Calculated properties

The (110) facet of K<sub>2</sub>NiO<sub>2</sub> in I4/mmm, no. 139 (8.3 Å thick) was studied in HSE06, where its average nearest-neighbour interatomic distance equals 2.090 angstrom, its z<sub>max</sub> − z<sub>min</sub> of the slab's atomic positions equals 5.659 angstrom and its smallest interatomic separation equals 1.690 angstrom. The (110) facet of CuInSn<sub>2</sub> in P4/mmm, no. 123 (11.3 Å thick) was studied in r2SCAN, where its average nearest-neighbour interatomic distance equals 2.862 angstrom, its z<sub>max</sub> − z<sub>min</sub> of the slab's atomic positions equals 9.490 angstrom and its smallest interatomic separation equals 2.634 angstrom.